compound; space group; system; theory; remark; result
amorphous In-Zn-O with In:Zn = 1:3; -; O atom (neighbours Zn at 1.94 Å (which has 4 O), Zn at 1.95 Å (4 O), Zn at 1.98 Å (4 O), Zn at 2.10 Å (4 O)), melt-quench model no. 6, without defects, 1 eV smearing, energy calibration from the experimental ZnO peak position; r2SCAN with half a core hole; "not checked against measurements; a learned potential made the glass"; "O K-edge XAS peak cross-section (1st of 3 peaks) 0.85 Mb; absolute height of the 2nd of 3 peaks in the oxygen K-edge absorption spectrum 1.18 Mb; O K-edge XAS peak height (absolute cross section, 3rd of 3 peaks) 0.71 Mb"
fluorinated wurtzite ZnO(101̄0) slab, 11.9 F per nm²; -; "surface Zn atom (bonded to O and 2 F, and to 2 F of the adsorbate; 2.7 Å below the adsorbate-free surface's top heavy atom) beside reacted NF3 (split into NO (with O from the slab, with no bond to the surface) and 3 × F (on Zn)), surface coverage 0.75 nm⁻²"; r2SCAN ΔSCF on r2SCAN+rVV10 geometries; "its lab check passed, but had no case like this; the surface is metastable, as it has a lower form; other products may be lower"; "Zn 2p3/2 BE shift from the substrate signal 0.86 eV; initial-state term of ΔEB(Zn 2p3/2) relative to the substrate line 0.09 eV; final-state contribution to the Zn 2p3/2 core-level shift relative to the substrate peak 0.77 eV"
hafnium mononitride (HfN); Fm3̄m, no. 225; free-standing 0.23 nm thick (100) film, 1 monolayer, 300 K, transport along [001]; DFT (r2SCAN); "not checked against measurements; magnetic here, unlike the bulk, perhaps spuriously; functionals differ widely on its moments; another spin state competes"; "Sharvin conductance per unit width 1.59 G₀/nm; G_ballistic/A 0.548 ×10¹⁵ S/m²; ballistic conductance per unit area normalised by its bulk value 0.512; σ/σ_bulk in the constant relaxation time approximation with τ = τ_bulk 0.344; relative contribution of the majority spin channel to the total ballistic conductance 71 %"
alpha-quartz GeO2; P3121; N on O's site next to N on O's site, charge -1, spin 1/2, about C1 symmetry, nucleus: O with 2 Ge at 1.74 to 1.76 Å, 2.88 Å from the atom with the most spin; hybrid DFT (HSE06); this charge is never the stable one; "smallest-magnitude principal value of the ¹⁷O hyperfine tensor -3.48 MHz; ¹⁷O principal hyperfine coupling constant (middle by magnitude) -3.61 MHz; ¹⁷O HFC principal value Aii (greatest in magnitude) -6.79 MHz; core contribution to the ¹⁷O Fermi contact term 0.44 MHz"
Cl interstitial in an amorphous Ga-Zn mixed oxide (Ga:Zn = 1:2 by moles of metal); -; at a site where it is a chloride anion at net charge -1, Cl bound to Zn neighbors at 2.30 and 2.38 Å, electron chemical potential at the CBM, μ_Cl = ½μ(Cl₂); hybrid DFT (HSE06); "a learned potential made the glass; not checked against measurements; one site in one model; may include the glass's own relaxation; includes a lasting rearrangement of the glass"; formation energy of the defect in the -1 charge state -1.69 eV
V_S + Cl near the interface of amorphous HfO₂ on single-layer WS₂; -; interface 1, 1.5 Å deep in the monolayer WS₂; TASK; "one site in one model; one charge is only metastable; includes a wider rearrangement of the stack; its depth differs with its charge; the same calculation in HSE06 missed its lab check"; ε(-2/-3) − E_VBM (monolayer WS₂) 2.07 eV
α-Al₂O₃ (0001) (hydroxylated, bridging OH: 15.3 nm⁻²); -; adsorbed product of the step O-H* + Ir(acac)3 → O-Ir(acac)2* + Hacac, surface coverage 0.73 nm⁻²; r2SCAN on r2SCAN+rVV10 geometries; the product may have lower forms; adsorbate-induced vacuum level shift relative to the adsorbate-free surface 0.28 eV
HF attack on an YF₂(H₂O)-OY(OH)₂(H₂O) cluster representing Y₂O₃ with Y–O bond rupture in aqueous medium; -; with 3 extra explicit water molecules and 1 M etchant, route where the new group first attaches to the metal; B3LYP-D4/C-PCM; "this method missed its lab check; the metal has fewer neighbors than in many solids, so may react far more easily than its film; the metal may hold too few waters; ωB97M-V's barriers on metals are below measured ones; forms with a further bridge, which can be much lower, were left out"; ΔG(lower → upper point) at T = 25 °C using the barrier-determining pair from ωB97M-V 24.9 kJ/mol
amorphous In-Ga-O with In:Ga = 1:1; -; O atom (neighbours Ga at 1.87 Å (which has 5 O), Ga at 1.91 Å (5 O), In at 2.25 Å (6 O)), melt-quench model no. 6, without defects, 1 eV smearing, energy calibration from the experimental ZnO peak position; r2SCAN with a full core hole; "not checked against measurements; a learned potential made the glass"; "O K-edge XAS peak cross-section (1st of 4 peaks) 0.86 Mb; absolute height of the 2nd of 4 peaks in the oxygen K-edge absorption spectrum 0.97 Mb; O K-edge XAS peak height (absolute cross section, 3rd of 4 peaks) 0.94 Mb; O K-edge XAS peak cross-section (peak 4 of 4) 0.35 Mb"
the second transition state in the aqueous cleavage of the In-N bond of InCl2(H2O)-NHIn(OH)2(H2O) (a cluster model of InN) by F⁻; -; "3 further explicit waters, etchant at 1 mol/L, a path on which the metal first binds the new group; at this point: In-N breaks"; B3LYP-D4/C-PCM; -; "In(central)–N(leaving) bond length 3.045 Å; imag. freq. (abs. value) 113 cm^-1"
AlAs (F-43m) with Be on 1.56% of the Al sites (3.4×10²⁰ cm⁻³); -; periodic array of neutral dopants, at the undoped r2SCAN lattice, no spin-orbit coupling; LAK on r2SCAN geometries; the same calculation in HSE06 missed its lab check; theoretical ΔEg on doping (host-like band edges) -0.023 eV
amorphous In-Ga-Zn oxide (In:Ga:Zn = 4:2:3); -; "O atom (bonded to 2 In and 1 Ga; 3.41 Å from the defect) at an O vacancy (charge +2; the missing O was bonded to 2 In, 1 Ga and 1 Zn; nearest metals In at 2.1 Å, Zn at 2.3 Å, Ga at 2.5 Å, In at 2.7 Å and In at 3.4 Å)"; DFT (r2SCAN); "not checked against measurements; a learned potential made the glass; without the cell's charged background, about 0.2 eV higher per unit of positive charge; with the core hole its sign may differ"; "initial-state O 1s core-level binding energy shift relative to the O average in the defect-free film 0.65 eV; initial-state chemical shift of the O 1s XPS binding energy from the same atom's defect-free value 0.46 eV"
shorted ferroelectric capacitor with P4mm PbTiO₃(001) meeting the terminal Co plane of CoAl(001) at both interfaces; -; N = 16 cation planes, terminations TiO₂ (bottom) and PbO (top), CoAl electrodes, CsCl structure, in-plane lattice set by the film, sharp interfaces, single domain; LDA on r2SCAN+rVV10 geometries; not checked against measurements; energy difference between polarization states (up minus down) 0.55 J/m2
Ru(0001), with a quarter layer of O in hcp hollows (2×2); -; band of the symmetric Ru-O stretch of O bonded to Al and three Ru (one mode per cell) at the reacting site after the step AlMe3 → AlMe2* + Me*, 1.0 nm² cell; r2SCAN+rVV10; "such values missed their lab check in r2SCAN+rVV10; the product may have lower forms"; "harmonic vibrational frequency 436 cm^-1; ν̃_harm with H replaced by ²H 427 cm^-1"
CaTiO₃ (perovskite, 8 f.u. cell, 1 In in place of Ti, 1 F in place of O); -; lowest-energy config. found, stress = 0, SG P1, pseudocubic a ≤ b ≤ c; DFT-PBEsol; "not checked against measurements; functionals disagree on how polar it is; the cell is polar, so this may be a frozen ferroelectric's response; includes local shifts around the defects"; ionic contribution to the polarization based on formal charges 8.5 μC/cm²
MFM capacitor at V = 0 (film: Pca21 Hf₀.₅Zr₀.₅O₂ (001), both electrodes: TiN (111) with N termination); -; thickness 8 cation planes, ordered alloy, NaCl-type TiN strained to the film, abrupt single-domain model, cubic fluorite as the polarization reference, top interface with 1/2 additional O per outermost cation, polarization down (away from the top); r2SCAN+rVV10; "not checked against measurements; an electrode reconstructed; an electrode reconstructed in the reference capacitor"; ΔΦBn (top interface, vs. stoichiometric interface) 0.46 eV